Simulation summary

| formula | space group | system | method | remark | result |
|---|---|---|---|---|---|
| Al₃NiTe₄Br₄ | P1, #1 | - | r2SCAN+D3(BJ) | - | maximum local spin moment 0.938 μB |
| wurtzite magnesium selenide | P6₃mc, #186 | substitutional silicon impurity at the selenium site, 1 in 36 | r2SCAN | doubtful | maximum local spin moment 0.761 μB |
| Sr₄MoAlO₈ | Cmmm, #65 | - | r2SCAN | doubtful: differences from other cells or methods may come from unequal k-meshes, smearings or other settings | maximum local spin moment 0.588 μB |
| MnBiS₂Cl (010) surface | Pnma, #62 | 7.7 Å film | r2SCAN+rVV10 | not the ground state | maximum local spin moment 4.460 μB |
| LaCrCl₃F₃ | Fmm2, #42 | - | PBEsol+U | - | maximum local spin moment 2.928 μB |
| MnHgC₄N₄Se₄ | P1, #1 | substitutional phosphorus impurity at the selenium site, 1 in 8 | AK13 | - | maximum local spin moment 4.505 μB |
| ZnMoF₆ | C2/m, #12 | two-dimensional structure, 2 layers | HSE06 | - | maximum local spin moment 1.276 μB |
| VTe₄ | - | two-dimensional structure | r2SCAN | doubtful: the moment doesn't fit the electron count, so bands are partly filled on this k-mesh | maximum local spin moment 1.864 μB |
| M-gadolinium orthotantalate | - | - | AM05+U | - | maximum local spin moment 6.861 μB |
| Ta₂VO₆ (112̄0) surface | P3̄1m, #162 | 10.3 Å film | HSE06 | - | maximum local spin moment 2.625 μB |
| NbCo₆Al₅ (010) surface | Cmmm, #65 | 6.1 Å film | vdW-DF2 | doubtful | maximum local spin moment 0.212 μB |
| Rb3NaW2O8 | P-3m1 | Cl substituting for O (2-fold site), 1 in 24 | r2SCAN+rVV10 | doubtful: differences from other cells or methods may come from unequal k-meshes, smearings or other settings | maximum local spin moment 0.273 μB |
| Cs2OsCl6 | Fm-3m | (111) surface, 11.7 Å film | HSE06 | - | maximum local spin moment 1.625 μB |
| NiBi₂O₆ | P4₂/mnm, #136 | - | SOGGA | doubtful | maximum local spin moment 0.816 μB |
| RbCu₂VS₄ | Ama2, #40 | substitutional phosphorus impurity at the sulfur site (next to 2 Cu and 1 V), 1 in 16 | AM05+U | doubtful: the result may have an error that comes from the set-up or the analysis | maximum local spin moment 0.190 μB |
| TmVO4 | I41/a | - | optB86b-vdW+U+SOC | - | maximum local spin moment 1.701 μB; largest single-atom μ_orb (magnitude) 2.231 μB |